Simulation summary

1. HfZr4C4 (space group P-1, no. 2): r²SCAN volume 14 Å³/atom
2. Li3La2V4O12 (space group Cmmm): r²SCAN density 5.04 g/cm³, energy above competing phases 91 meV/atom, cohesive energy 5.97 eV/atom, states at Fermi level 0.09 per eV per atom
3. AlSiAsTe (space group F-43m, no. 216), (100)-oriented surface: r²SCAN ionization energy 5.2 eV
4. Ti2Mn3Al (space group P63/mmc, no. 194), (20-21)-oriented surface, no spin: GGA-PBEsol surface energy 2.9 J/m2
5. Ni2ScO3 (space group P21/m): r²SCAN+U shear modulus 53 GPa, Young's modulus 144 GPa
6. Cu2NiF8 (space group P2/c, no. 13): r²SCAN+U shear modulus 50 GPa, Young's modulus 125 GPa
7. LiAgGeO2 (space group P1, no. 1): r²SCAN density 6.46 g/cm³, energy above competing phases 46 meV/atom, cohesive energy 4.31 eV/atom, states at Fermi level 0.07 per eV per atom
8. Mn2Ir5AlB2 (space group P4/mbm, no. 127): r²SCAN energy of formation -0.6 eV/atom
9. Mo5N4 (space group Pmm2, no. 25): r²SCAN volume 11 Å³/atom
10. Sr3Au2O4 (space group P4/nmm, no. 129): r²SCAN net moment 0.0 μB/atom
11. Hg2AuInTe4 (space group I-42m, no. 121): r²SCAN+rVV10 volume 34 Å³/atom
12. WNiP (space group P-62m, no. 189): r²SCAN shear modulus 92 GPa, Young's modulus 249 GPa
13. ScAlO3 (scandium orthoaluminate) (space group R3c, no. 161), (0001)-oriented surface: r²SCAN (remark: may be polar) surface energy 2.0 J/m2
14. MgPNS2 (space group P21/c): r²SCAN+rVV10 energy of formation -0.9 eV/atom
15. Ba4CoS5 (space group Pmc21, no. 26): r²SCAN net moment 0.0 μB/atom
16. ZrTi2Nb (space group Pmm2, no. 25): r²SCAN density 6.15 g/cm³, energy above competing phases 106 meV/atom, cohesive energy 5.27 eV/atom, states at Fermi level 1.02 per eV per atom
17. Fe2MoO6 (space group R3m, no. 160): r²SCAN+U gain of a spin spiral over the lowest collinear order 12.7 meV per magnetic atom, twist of the spin spiral 365 ° per nm, period of the spin spiral 10 Å, angle from collinear of the spiral's nearest spins that turn 61 °
18. Cs3Eu2F9 (space group P-3m1, no. 164), (0001)-oriented surface: r²SCAN+rVV10 surface energy 0.1 J/m2
19. Ba3La2Sb4 (space group P63/mcm, no. 193): r²SCAN density 5.85 g/cm³, energy above competing phases 326 meV/atom, cohesive energy 3.78 eV/atom, states at Fermi level 0.11 per eV per atom
20. Hg2CdSeS2 (space group Cmc21, no. 36): r²SCAN+rVV10 energy of formation -0.4 eV/atom
21. Cu4AlTe5 (space group I-4, no. 82), (100)-oriented surface: r²SCAN+rVV10 surface energy 0.5 J/m2
22. La5Ni2As (space group P21/c): r²SCAN energy of formation -0.6 eV/atom
23. Sr2CoPdO4 (space group Pc): r²SCAN+U largest atomic moment 2.46 μB, magnetisation 0.00 T, lead of parallel spins over the best other order -65 meV per magnetic atom
24. Hf7SiO16 (space group P1, no. 1): derived from DFT (r²SCAN) band gap of the r2SCAN run from which G0W0 starts 4.97 eV